Simulation summary

Within rev-vdW-DF2//r2SCAN+rVV10, the reaction O-H* + RuCp2 → O-Ru(C5H5)* + CpH (RuCp2 = bis(cyclopentadienyl)ruthenium) at a full inhibitor layer of butylphosphonic acid (bound by BuPO3H2 + OH* → PC4H10O3* + H2O; 3.4 per nm²) on a-SiO2 with an OH site density of 4.1 sites/nm² (A = 1.45 nm² per cell) (remark: not checked against measurements; a structure isn't fully relaxed; from a constrained structure, not a true saddle; one patch of a glass that a learned potential made; the slab has a lower form) is found to have an apparent barrier (transition state vs. separated reactants) of 6.16 eV, an activation barrier from the adsorbed state of 6.89 eV and a ΔE_TS, inhibited minus uninhibited surface, each at its best site of 5.52 eV.
The reaction [C4H7O2]* + Mo(CO)6 → [C4H7O2]Mo(CO)5* + CO at a full inhibitor layer of butanoic acid (bound by nPrCOOH + OH* → C4H7O2* + H2O; 4.5 per nm²) on a-Al2O3 with an OH site density of 7.2 sites/nm² (A = 1.11 nm² per cell) was studied in ωB97M-V//r2SCAN+rVV10 (remark: not checked against measurements; one patch of a glass that a learned potential made; the slab has a lower form), where its apparent barrier (transition state vs. separated reactants) equals 1.00 eV, its activation barrier from the adsorbed state equals 1.54 eV, its ΔE_rxn (separated reactants → adsorbed products) equals 0.68 eV and its overall reaction energy, separated reactants to separated products equals 0.76 eV.
Within ωB97M-V//r2SCAN+rVV10 with a CCSD(T) cluster correction, the reaction B2H6 → B2H6* (in which its B-H bond parts) on a-Si3N4 with 4.3 NH2/nm² and 4.3 NH/nm² (A = 1.16 nm² per cell) (remark: r2SCAN+rVV10 missed its lab check on barriers; its edge-sharing tetrahedra may be unusually reactive; one patch of a glass that a learned potential made; the slab has a lower form) is found to have an apparent barrier (transition state vs. separated reactants) of -0.25 eV.
Within optB88-vdW//r2SCAN+rVV10, the reaction [C5H14NSi]* + HfCpCl3 → Cl* + [C5H14NSi]Hf(C5H5)Cl2* (HfCpCl3 = trichloro(cyclopentadienyl)hafnium) at a full inhibitor layer of (dimethylamino)trimethylsilane (bound by SiMe3(NMe2) → SiC5H14N* + ½ H2; 1.9 per nm²) on bare Ru(0001) surface (A = 1.57 nm² per cell) (remark: not checked against measurements; an unconfirmed saddle) is found to have an apparent barrier (transition state vs. separated reactants) of 0.55 eV and an activation barrier from the adsorbed state of 1.19 eV.
The reaction HfCp(NMe2)3 → Hf(C5H5)(NMe2)2* + NMe2* (HfCp(NMe2)3 = (cyclopentadienyl)tris(dimethylamido)hafnium) at a full inhibitor layer of butanethiol (bound by BuSH → C4H9* + S* + ½ H2; 2.7 per nm²) on bare W(110) (1.48 nm² cell) was studied in r2SCAN+rVV10 (remark: not checked against measurements; an unconfirmed saddle; the inhibitors move aside, over an unknown barrier), where its apparent barrier (transition state vs. separated reactants) equals 1.32 eV, its activation barrier from the adsorbed state equals 2.24 eV and its ΔE_TS, inhibited minus uninhibited surface, each at its best site equals 4.29 eV.